DFT results

Q: What does PBEsol (partly with r²SCAN force constants) + T-matrix and Boltzmann transport give for a substitutional Sn impurity at the Ga site in beta-gallium oxide (C2/m, monoclinic) (octahedral Ga site, +1 charge state, free-carrier scattering neglected, defect concentration 1×10²⁰ cm⁻³) (remark: the same calculation in r2SCAN missed its lab check on dopants that give free carriers)?
A: The average mass-only phonon-defect scattering rate at 1.5 THz is 0.30 ns⁻¹, the average mass-only phonon-defect scattering rate at 2 THz is 1.4 ns⁻¹, the average mass-only phonon-defect scattering rate at 3 THz is 15 ns⁻¹, the average mass-only phonon-defect scattering rate at 4 THz is 25 ns⁻¹ and the average mass-only phonon-defect scattering rate at 6 THz is 11 ns⁻¹.

Q: What does PBEsol (partly with r²SCAN force constants) + T-matrix and Boltzmann transport give for I on P's site in zinc-blende InP (F-43m) (charge +2, no free-carrier scattering, 1e20 defects/cm³) (remark: the same calculation in r2SCAN missed its lab check on dopants that give free carriers)?
A: The average mass-only phonon-defect scattering rate at 0.5 THz is 0.045 ns⁻¹, the average mass-only phonon-defect scattering rate at 1 THz is 1.3 ns⁻¹, the average mass-only phonon-defect scattering rate at 1.5 THz is 23 ns⁻¹, the average mass-only phonon-defect scattering rate at 2 THz is 12 ns⁻¹ and the average mass-only phonon-defect scattering rate at 3 THz is 2.2 ns⁻¹.

Q: What does HSE06 (partly with r²SCAN force constants) + T-matrix and Boltzmann transport give for a substitutional Y impurity at the C site in 4H-silicon carbide (P63mc, hexagonal) (polytype 4H, site C(k), defect charge +3, Y off-site after relaxation, similar to interstitial + adjacent vacancy, free-carrier scattering excluded, 1E20 defects/cm3) (remark: the same calculation in r2SCAN missed its lab check on dopants that give free carriers; from a small supercell, whose images affect the defect strongly)?
A: The average mass-only phonon-defect scattering rate at 2 THz is 0.65 ns⁻¹, the average mass-only phonon-defect scattering rate at 3 THz is 4.4 ns⁻¹, the average mass-only phonon-defect scattering rate at 4 THz is 24 ns⁻¹, the average mass-only phonon-defect scattering rate at 6 THz is 330 ns⁻¹, the average mass-only phonon-defect scattering rate at 8 THz is 98 ns⁻¹ and the average mass-only phonon-defect scattering rate at 12 THz is 69 ns⁻¹.

Q: What does r²SCAN + T-matrix and Boltzmann transport give for S on C's site in C (Fd-3m) (charge +1, 1 unpaired electron, no free-carrier scattering, 1e20 defects/cm³) (remark: this method missed its lab check on dopants that give free carriers; leaves out scattering by the defect's spin or reorientation)?
A: The average mass-only phonon-defect scattering rate at 4 THz is 0.13 ns⁻¹, the average mass-only phonon-defect scattering rate at 6 THz is 0.80 ns⁻¹, the average mass-only phonon-defect scattering rate at 8 THz is 3.3 ns⁻¹, the average mass-only phonon-defect scattering rate at 12 THz is 47 ns⁻¹, the average mass-only phonon-defect scattering rate at 16 THz is 130 ns⁻¹ and the average mass-only phonon-defect scattering rate at 24 THz is 64 ns⁻¹.

Task: estimate the r²SCAN + T-matrix and Boltzmann transport result for a substitutional Mg impurity at the In site in bixbyite indium oxide (1 × 10²⁰ cm⁻³ defects in the +1 charge state on C2 indium sites, excluding phonon scattering by free carriers) (remark: this method missed its lab check on dopants that give free carriers).
Answer: average mass-only phonon-defect scattering rate at 0.5 THz 0.0095 ns⁻¹, average mass-only phonon-defect scattering rate at 1 THz 0.14 ns⁻¹, average mass-only phonon-defect scattering rate at 1.5 THz 0.67 ns⁻¹, average mass-only phonon-defect scattering rate at 2 THz 2.0 ns⁻¹, average mass-only phonon-defect scattering rate at 3 THz 9.3 ns⁻¹ and average mass-only phonon-defect scattering rate at 4 THz 32 ns⁻¹

Q: What does r²SCAN + T-matrix and Boltzmann transport give for a substitutional H impurity at the N site in aluminum nitride (defects of charge +2 at 1 × 10²⁰ cm⁻³, no scattering by free electrons or holes) (remark: this method missed its lab check on dopants that give free carriers)?
A: The average mass-only phonon-defect scattering rate at 2 THz is 0.024 ns⁻¹, the average mass-only phonon-defect scattering rate at 3 THz is 0.12 ns⁻¹, the average mass-only phonon-defect scattering rate at 4 THz is 0.35 ns⁻¹, the average mass-only phonon-defect scattering rate at 6 THz is 1.6 ns⁻¹, the average mass-only phonon-defect scattering rate at 8 THz is 7.4 ns⁻¹ and the average mass-only phonon-defect scattering rate at 12 THz is 6.0 ns⁻¹.

Task: estimate the HSE06 (partly with r²SCAN force constants) + T-matrix and Boltzmann transport result for a substitutional Na impurity at the B site in c-boron nitride (defect charge +1, spin moment 3 μ_B, concentration 1·10²⁰ cm⁻³, neglecting scattering by free electrons and holes) (remark: the same calculation in r2SCAN missed its lab check on dopants that give free carriers; leaves out scattering by the defect's spin or reorientation; from a small supercell, whose images affect the defect strongly).
Answer: average mass-only phonon-defect scattering rate at 3 THz 0.021 ns⁻¹, average mass-only phonon-defect scattering rate at 4 THz 0.070 ns⁻¹, average mass-only phonon-defect scattering rate at 6 THz 0.42 ns⁻¹, average mass-only phonon-defect scattering rate at 8 THz 1.7 ns⁻¹, average mass-only phonon-defect scattering rate at 12 THz 21 ns⁻¹ and average mass-only phonon-defect scattering rate at 16 THz 61 ns⁻¹

Task: estimate the HSE06 (partly with r²SCAN force constants) + T-matrix and Boltzmann transport result for N on As's site in cubic BAs (F-43m) (neutral, 1e20 defects/cm³) (remark: the same calculation in r2SCAN missed its lab check).
Answer: average mass-only phonon-defect scattering rate at 1.5 THz 0.13 ns⁻¹, average mass-only phonon-defect scattering rate at 2 THz 0.40 ns⁻¹, average mass-only phonon-defect scattering rate at 3 THz 1.9 ns⁻¹, average mass-only phonon-defect scattering rate at 4 THz 6.4 ns⁻¹, average mass-only phonon-defect scattering rate at 6 THz 36 ns⁻¹ and average mass-only phonon-defect scattering rate at 8 THz 65 ns⁻¹